First-principles data

* CuAu-I-type Ga2SbAs, +1.6% biaxial (100) strain at constant perpendicular cell length: DFT (PBEsol) mean distance to the nearest neighbour 2.555 Å, shortest distance from As to its first shell of neighbours 2.523 Å, longest distance from As to its first shell of neighbours 2.537 Å
* ZnI2, 2D sheet: r2SCAN meta-GGA electron affinity 3.04 eV